Simulation summary

Cl diffusion along the coincidence interface of Mo(110) with Si-terminated 3C-SiC(111), matched at 6:5 surface cells, rotated by 19.5°, SiC strained by 2.3% and 0.2% by DFT (PBEsol) (remark: the same calculation in r2SCAN missed its lab check; an idealized interface) -> migration barrier of the pair of substitutional Cl and a vacancy on Mo sites (along [-111]) 2.46 eV, migration barrier of the Cl interstitial or interstitialcy (along [-111]) 1.46 eV, migration barrier of the Cl interstitial or interstitialcy (along [1-12]) 1.82 eV